First-principles data

- oxygen vacancy near the a-SiO2/a-InGaZnO4 interface (model 2), 0.5 Å into the amorphous InGaZnO4 from interface 1, total charge +2, reaction: H in the O vacancy + H on a nearby anion → the vacancy + H2: r2SCAN (remark: one path at one site in one model; the reactants have a lower arrangement; not checked against measurements) forward barrier 0.96 eV, reaction energy (final less initial state) 0.16 eV
- V_O near the a-Al2O3/a-In3GaZn2O8 interface, 1.7 Å into the amorphous In3GaZn2O8 from interface 2, total charge 0, reaction: the O vacancy + H2 → 2 H on its cations: HSE06 (remark: one path at one site in one model; an end point may not be fully relaxed; not checked against measurements) forward barrier 1.10 eV, reverse barrier 1.14 eV, reaction energy (final less initial state) -0.04 eV